DFT results

r2SCAN predicts that ZnScRhO4 (space group Imma) has a static dielectric constant ε_0 of 13.2. r2SCAN gives MgScInS4 (space group Imma) a static dielectric constant ε_0 of 13.4. r²SCAN+U+rVV10 and HSE06 predicts that tripotassium hexachloromolybdate (space group P21/c, no. 14) has a static dielectric constant ε_0 of 6.4. r2SCAN predicts that AuPO4 (space group C2/c) has a static dielectric constant ε_0 of 5.8. r2SCAN predicts that pabstite (BaSnSi3O9) has a static dielectric constant ε_0 of 7.5. r²SCAN+U and HSE06 predicts that FeTi2O5 (space group Cmcm) has a static dielectric constant ε_0 of 22.8. r²SCAN and r²SCAN+rVV10 predicts that La5InTe8 (space group I-4) has a static dielectric constant ε_0 of 24.5. r²SCAN and r²SCAN+rVV10 gives TlSmSe2 (space group R-3m) a static dielectric constant ε_0 of 21.0. r²SCAN and r²SCAN+rVV10 gives ordered Mg0.5Cd0.5Te (space group Pm, no. 6) a static dielectric constant ε_0 of 8.2. r2SCAN predicts that Hf2TiNi4Sb4 (space group I-42m, no. 121) has a static dielectric constant ε_0 of 22.6. r2SCAN predicts that Ba2CaC6O6N6 (space group R-3, no. 148) has a static dielectric constant ε_0 of 8.2. r²SCAN and r²SCAN+rVV10 predicts that ordered SrTe0.75S0.25 (space group P2/c, no. 13) has a static dielectric constant ε_0 of 11.1. r2SCAN gives YZnAsO (space group P4/nmm, no. 129) a static dielectric constant ε_0 of 25.4. r²SCAN+U and PBEsol+U gives KW3Cl9 (space group P-31m, no. 162) a static dielectric constant ε_0 of 6.2. r2SCAN gives corundum-type rhodium sesquioxide a static dielectric constant ε_0 of 16.2. r2SCAN gives lithium yttrium double molybdate (space group P-1, no. 2) a static dielectric constant ε_0 of 12.0.